Computed values

* ordered Sc0.75In0.25N (space group R-3m), -1.5% strain applied along the [1-100] axis: r2SCAN calculated band gap 1.0 eV
* FeMoSi2 (space group P2_1), +2% (001) biaxial strain: MACE-MPA-0 (machine-learned potential) energy relative to the unstrained cell 8.971 meV/atom, mean in-plane stress, positive in tension 5.372 GPa
* PbHg3Se2Te2 (space group R3m): PBE density 9.031 g/cm³, mean distance to the nearest neighbour 2.993 Å, lattice constant a 4.295 Å, lattice constant c 42.20 Å, mean distance from the Hg site to its 6 nearest neighbours 3.012 Å
* HgSn4S5 (space group I4/mmm): PBE volume 25 Å³ per atom
* Mo3Mn3IrPt (space group Pm): PBE volume 14 Å³ per atom
* LaAgOS (space group P4/nmm): HSE06@PBE calculated band gap 2.5 eV
* Pt2S2SeTe (space group Cm), -2% strain applied along the [100] axis: LDA volume 19 Å³ per atom
* MgY2S4 (space group P-6m2): PET-OMat-S (machine-learned potential) bulk modulus 52 GPa
* SnSiGe2O8 (space group P2/m), +1.12% shear strain between [001] and [010]: r²SCAN+D3(BJ) calculated smallest direct gap 2.074 eV
* Ta2Be (space group I4/mcm), on the lattice of Ta2Si: revTPSS density of states within about 0.2 eV of the Fermi level 0.662 states/eV per atom
* Au2AgSn3 (space group P-3m1): PBEsol density of states within about 0.4 eV of the Fermi level 0.347 states/eV per atom
* In3PSb2 (space group Imm2): PBEsol bulk modulus 49 GPa